First-principles data

## ZrO2 in the antipolar Pbca structure, dual-substituted on the cation sublattice with 3.12% Sr and 3.12% W, stress-free, one quasi-random Zr30SrWO64 cell
r2SCAN+rVV10 results
remark: not checked against measurements
energy difference from the polar Pca2_1 phase, E − E(Pca2_1): -15.9 meV per formula unit

## monoclinic (P21/c) HfO2 with Y on 6.25% and Gd on 6.25% of cation sites and compensating vacancies on 3.12% of O sites, stress-free, one quasi-random Hf28Y2Gd2O62 cell
PBEsol results
remark: not checked against measurements
energy difference from the polar Pca2_1 phase, E − E(Pca2_1): -33.1 meV per formula unit